O/TiN(111) (1 ML in bulk-continuation N sites, 1/3 of the O present as OH), O atom (in CH3O3S, which has no bond to the surface; bonded to S; accepting an H bond from O; one of 3 alike) of reacted MeSO3H (split into CH3O3S (with no bond to the surface) and H (on O)), at a coverage of 1.08/nm² / r2SCAN+rVV10 (remark: an idealized termination; other products may be lower) / interatomic distance between bonded O and S atoms 1.46 Å / accepted H-bond length (H···acceptor, O donor) 1.76 Å / height above the topmost non-hydrogen atom of the adsorbate-free surface 2.4 Å
gas-phase ligand exchange between Al(CH3)2Cl and Zn(C2H5)2 to form Al(C2H5)(CH3)2 and Zn(C2H5)Cl / ωB97X-D3(BJ) / entropy of reaction at 298 K and 1 bar -0.2 J/(mol K) / ΔZPE of reaction -0.6 kJ/mol
amorphous In-Ga-Zn-O (In:Ga:Zn = 2:1:2), metal atom (of those within 4 Å) whose 1s level changes most at interstitial H (charge +1) / LAK ΔSCF on r2SCAN geometries (remark: not checked against measurements; a learned potential made the glass; without the cell's charged background, about 0.2 eV higher per unit of positive charge; some sites include a lasting rearrangement of the glass) / mean In 3d core-level binding-energy shift over 6 In sites (relative to the In mean in the defect-free film) 0.25 eV / ΔEB(In 3d) relative to the In average in the defect-free film (minimum of 6 In sites) -0.10 eV / In 3d core-level shift (CLS) from the mean In 3d BE of the defect-free film, maximum across the 6 sites that are In 0.45 eV / In 3d XPS binding-energy shift from the element's average in the defect-free film (mean over the 3 sites 5-fold coordinated by O) 0.37 eV / In 3d XPS binding-energy shift from the element's average in the defect-free film (mean over the 3 sites 6-fold coordinated by O) 0.13 eV
W in Im-3m, #229, N diffusing interstitially / PBEsol on rescaled r2SCAN geometries (remark: the same calculation in r2SCAN missed its lab check on diffusivities) / activation barrier for 3D migration neglecting zero-point vibrational energy 0.78 eV / energy barrier to diffusion in 3D with zero-point vibrational energy from r2SCAN 0.76 eV
H dopant on the O site at the 180° (100) domain wall in orthorhombic Pca2_1 Hf0.5Zr0.5O2, with the tetragonal pattern reversed and the polar layers in register, cations ordered in planes that alternate along c, charge +1, defect at (0.25, 0.75, 0.25) of the non-polar parent's cell, 3-fold O site, one defect per 51 Å² of wall / r2SCAN on r2SCAN+rVV10 geometries (remark: not checked against measurements; the two domains differ here, though by symmetry they shouldn't; the wall doesn't stay at some places; the wall slides freely from some places; uncorrected for its images' field, which can attract the wall) / defect-to-DW binding energy (positive means attraction) 0.383 eV
CsCl-type MgPd, cell and coordinates from the r²SCAN meta-GGA / LAK + Boltzmann transport with a constant mean free path (remark: the same calculation in r2SCAN missed its lab check; the lattice has imaginary phonons at 295 K in one or more functionals) / ordinary low-field Hall coefficient RH at 295 K (negative for electrons) -0.559 ×10⁻¹⁰ m³/C
pair of neutral Fe and Rh atoms in vacuum, lowest-energy electronic solution found, classical scattering integral over the repulsive part of the pair potential, energy as ECM / scalar-relativistic r2SCAN (remark: not checked against measurements) / diffusion cross section at 100 eV 3.68 Å² / diffusion cross section at 300 eV 2.39 Å² / diffusion cross section at 1000 eV 1.37 Å² / diffusion cross section at 3000 eV 0.737 Å²
methylated amorphous SiO2 as a model for SiOCH, with 2.8 Si–CH3 nm⁻² and 1.4 OH nm⁻², reaction C-H* + RuO4 → C-(RuO4·H)* at a full inhibitor layer of (dimethylamino)trimethylsilane (bound by SiMe3(NMe2) + H* → SiC3H9* + C2H7N; 0.7 per nm²), at a gas pressure of 10 Pa, in a 1.45 nm² simulation cell / transition-state theory on rev-vdW-DF2//r2SCAN+rVV10 (remark: not checked against measurements; one patch of a glass that a learned potential made; the slab may have a lower form; with estimated vibrations) / Arrhenius Ea of the reaction from the adsorbed state at 250 °C 1.19 eV / log10(k/s⁻¹) from the adsorbed state at 250 °C 0.3 / log10(k_rev/s⁻¹) at 250 °C 1.0 / log10 of the forward rate per site in s⁻¹ at 250 °C, ignoring the reverse reaction -7.4
CH3C(CH3)NCCH3 adsorbed on the Si-terminated CoSi2(111) surface / RPBE//rev-vdW-DF2 (remark: the same calculation in rev-vdW-DF2 missed its lab check) / formation energy w.r.t. CH4(g) + NH3(g) + H2(g) 6.09 eV
gas-phase dissociation ZrCl3(OMe) → ZrCl2(OMe) + Cl / PBE0-D3(BJ)//ωB97X-D3(BJ) (remark: not checked against measurements) / bond cleavage energy at 0 K 4.96 eV
Zn diffusion along the Σ5 (310)[001] symmetric tilt grain boundary in fcc Cu / DFT-PBEsol (remark: the same calculation in r2SCAN missed its lab check; may depend on the cell's width) / activation energy for diffusion along [1-30] (including any defect formation energy) 1.13 eV / minimum activation energy over directions, referenced to bulk diffusion -1.20 eV / Ea,gb(min) − Ea,bulk + ΔE_seg -1.40 eV
gas-phase ion-pair formation e⁻ + Mo(allyl)(CO)2 → Mo(allyl)(CO)⁻ + CO⁺ + e⁻ / PBE0-D3(BJ)//ωB97X-D3(BJ) (remark: not checked against measurements; a ground state's spin is unsure) / thermodynamic threshold (T = 0 K) 14.97 eV
Ge:C (Fd-3m, [C] = 8.1×10²⁰ cm⁻³, 1.85% of Ge sites), regular array of uncharged dopant atoms, r2SCAN-optimized cell of the undoped host, site point group -43m / DFT (r2SCAN) (remark: not checked against measurements) / avg. NN bond length at the C atom 2.143 Å / off-centre displacement of carbon 0.00 Å / average bond length of the replaced host atom before doping 2.458 Å
pristine Mo(110) compared with an amorphous Si3N4 surface carrying 4.3 NH2 and 4.3 NH groups per nm², initial uptake of Mo(C6H6)2 after the inhibitor acetic acid (100 Pa; a full layer wherever it stays), gas-phase precursor at a pressure of 10 Pa / transition-state theory on r2SCAN+rVV10 (no better than guessing on published processes) (remark: this method missed its lab check on sticking probabilities; first steps on ideal surfaces, not a film's selectivity; one patch of a glass that a learned potential made; the limits are for a further step that takes 1 s or no time; the slab has a lower form; this approach missed its lab check on selectivity; uptake on Si3N4 is rough) / lower bound on log10 of the ratio of uptake rates, Mo(110) to Si3N4, at 150 °C -11.2 / upper limit of the common logarithm of the uptake rate on Mo(110) divided by that on Si3N4, 150 °C 16.0
O vacancy with 2 added F atoms near the amorphous Al2O3/amorphous InGaZnO4 interface, 5.1 Å from interface 2 on the amorphous Al2O3 side / DFT (r2SCAN) (remark: one site in one model; includes a wider rearrangement of the stack; a lower structure may be missing; not checked against measurements) / EB (bound if positive) relative to 2 separate interstitial F atoms at 4.2 Å in a-Al2O3, for EF = E_VBM(a-InGaZnO4) 0.59 eV / binding energy relative to 2 separated F interstitials 4.2 Å deep in amorphous Al2O3 (positive for binding), with the Fermi level at the a-InGaZnO4 midgap 0.59 eV / binding energy, positive = bound, referenced to 2 separate F interstitial atoms 4.2 Å into the amorphous Al2O3, at EF = EC(a-InGaZnO4) 0.59 eV
amorphous Al2O3 with 7.2 OH per nm², reaction O-H* + Mo(MeCp)(CO)2(NO) → O-Mo(CO)2(NO)* + MeCpH (Mo(MeCp)(CO)2(NO) = dicarbonyl(methylcyclopentadienyl)(nitrosyl)molybdenum), 1.11 nm² cell, gas at 10 Pa / transition-state theory on ωB97M-V//r2SCAN+rVV10 (remark: r2SCAN+rVV10 missed its lab check on sticking probabilities; a higher saddle may lie on the way; crowded by its periodic images; one patch of a glass that a learned potential made; the slab has a lower form; with estimated vibrations) / Arrhenius Ea of the reaction from the adsorbed state at 250 °C 1.77 eV / log10(k/s⁻¹) from the adsorbed state at 250 °C -4.7 / log10(k_rev/s⁻¹) at 250 °C 9.5 / log10 of the fraction of impinging molecules that react at 250 °C -12.2
an antiparallel bilayer of PtS2 in AbC AcB stacking, at +2% biaxial strain, sites lettered from the bottom, anions in capitals / r2SCAN+rVV10 (remark: not checked against measurements) / interlayer distance between facing atomic planes 2.857 Å / ΔV (top vacuum − bottom vacuum) 100.3 mV / interlayer shear mode of rigid layers 19.8 cm-1 / LB mode frequency (rigid-layer approximation) 30.5 cm-1 / V_top − V_bottom (mean electrostatic potential at each layer's atoms) 94.0 mV / areal density of electrons transferred from the bottom to the top layer -3.61 ×10¹² cm⁻²
Hf in place of one Al atom 4.0 Å below the Al-terminated Al3Ti(110) surface / rev-vdW-DF2 / perpendicular height of hafnium measured from the outermost atoms of the clean surface -3.92 Å / off-center displacement of Hf 0.04 Å / shortest Hf–Ti distance 2.80 Å / shortest Hf–Al distance 2.88 Å / net Bader charge of Hf 0.30 e / maximum displacement of the host atoms 0.21 Å
bare W(110) versus amorphous Si3N4 with 4.3 NH2 and 4.3 NH per nm², initial uptake of MoCl5 after the inhibitor 1,2,4-triazole (100 Pa; a full layer wherever it stays), precursor at 10 Pa / transition-state theory on rev-vdW-DF2//r2SCAN+rVV10 (no better than guessing on published processes) (remark: this method missed its lab check on sticking probabilities; first steps on ideal surfaces, not a film's selectivity; one patch of a glass that a learned potential made; the slab has a lower form; this approach missed its lab check on selectivity; uptake on Si3N4 may be too high; uptake on W(110) may be too high) / log10 of the ratio of the uptake rate on W(110) to that on Si3N4 at 250 °C 0.0 / log10 of the ratio of the uptake rate on W(110) to that on Si3N4 at 400 °C 0.5
amorphous SiOCN with 11% H (modelled as Si40O40N18C10H14), reaction Si-N + H2O → Si-OH + H-N of one molecule with one Si-N bond, at one 1.75 Å bond picked for a low product, with the attacked Si bonded to 2 O and 2 N, and the leaving N to 3 Si at angles of 125° and 126° to the bond / r2SCAN+rVV10 (remark: this method missed its lab check on reaction energies; the glass is a bond-switching model) / reaction free energy ΔG (T = 25 °C, p = 1 bar for each gas) -1.05 eV / reaction free energy ΔG (T = 400 °C, p = 1 bar for each gas) -0.46 eV / reaction free energy ΔG (T = 900 °C, p = 1 bar for each gas) 0.29 eV
rutile TiO2, (111) film strained 50% of the way to the lattice of SnO2, space group Cc, the ideal rutile cell's axes a ≤ b, single domain at 0 K and fixed strain / DFT-PBEsol (remark: the same calculation in r2SCAN+rVV10 missed its lab check; the cell is polar, so this may be a frozen ferroelectric's response; r2SCAN+rVV10 missed a lab check of how strain shifts anatase's soft mode; undoped rutile TiO2 comes out much too soft) / out-of-plane induced polarization at 1 MV/cm (softer sense) 28.34 μC cm⁻² / energy-storage density W at 1 MV/cm normal to the film in the softer sense 9.78 J/cm³
the reaction cyclo[CH2CH2CH2CHCH]* → cyclo[CH2CH2CHCHCH]* + H* on Mo(321) / rev-vdW-DF2 / C-H bond length in the transition state (breaking bond) 1.51 Å / magnitude of the TS imaginary frequency with the slab atoms held fixed 916 cm-1 / net atomic Bader charges summed over the adsorbate in the transition state -1.09 e / zero-point energy correction to the forward activation energy -0.20 eV
the gas-phase dissociative electron attachment e⁻ + TiF4(AsH3) → TiF3(AsH3) + F⁻ / B2GP-PLYP-D3(BJ)//ωB97X-D3(BJ) (remark: not checked against measurements) / thermodynamic threshold (T = 0 K) 2.17 eV
a-Si3N4 with 4.3 NH2/nm² and 4.3 NH/nm², etch step (*N)3SiF + H2O(g) → (*N)2SiF(OH) + *NH (H2O breaking the Si-N back bond), reacting Si: initial d(Si-F) = 1.61 Å, d(Si-N) = 1.74, 1.74, 1.75 Å, 1.74 Å bond broken, 1.16 nm² supercell / rev-vdW-DF2//r2SCAN+rVV10 (remark: r2SCAN+rVV10 missed its lab check on barriers; a lower path may exist; its edge-sharing tetrahedra may be unusually reactive; one patch of a glass that a learned potential made; one site of one small amorphous model; the surface is metastable, as it has a lower form) / ΔE‡ relative to the adsorbed reactants 2.07 eV / relative TS energy (separated reactants = 0) 1.50 eV / Ea,rev 2.13 eV